BaCuTeF (P4/nmm), on the lattice of BaCuSeF
functional: PBE0
calculated Eg: 2.42 eV
lab value: unstrained BaCuTeF (P4/nmm): band gap = 2.3 eV (298 K, bulk)

tetragonal Sr4GeTeSe4 (I4/m, tetragonal)
functional: r²SCAN
calculated Eg: 1.51 eV

Na3Ba3As2Bi (P-62m), at 1.5 GPa
functional: HSE
calculated Eg: 1.37 eV

S (P3221), at 0.5 GPa
functional: GW (G0W0@PBE)
calculated Eg: 3.51 eV
lab value: S (native sulfur, Fddd) at ambient pressure: band gap = 2.6 eV (approximate)

MgHg2S3 (Cc)
functional: r2SCAN0
calculated Eg: 2.44 eV

SrLaZnNbO6 (P1), on the lattice of BaLaZnNbO6
functional: GGA-PBEsol
calculated Eg: 3.27 eV

monoclinic W2ZrNbC4 (P2/m, monoclinic)
functional: AM05
calculated Eg: 0.00 eV

rock salt TlCl, -2% (110) biaxial strain
functional: DD-r2SCANH
calculated Eg: 3.42 eV
lab value: unstrained TlCl (cubic, Pm-3m): band gap = 3.2 eV